{"formula": "the reaction AlCpCl* → AlCl* + (Cp)* on Al/Cu-terminated η2-CuAl(001) (axes b < c < a)", "xc": "rev-vdW-DF2", "length of the breaking Al-C bond in the transition state [Å]": 2.58, "magnitude of the imaginary frequency at the transition state in the rigid-slab approximation [cm-1]": 33, "q_ads(TS), net Bader charge [e]": -0.82, "ΔE_ZPE‡ for the forward reaction [eV]": -0.05}
{"formula": "cubic In2O3", "case": "Mg_In–Zr_In pair, charge +1, spin 1/2, on the In site with 6 O at a mean 2.18 Å and the In site with 6 O at a mean 2.19 Å, about C1 symmetry, nucleus: In with 6 O at 2.12 to 2.32 Å, 4.82 Å from the atom with the most spin", "xc": "r²SCAN on HSE06 geometries", "C_Q(¹¹⁵In) [MHz]": -89.7, "integrated spin magnetization in the atom's Voronoi volume [electrons]": 0.000}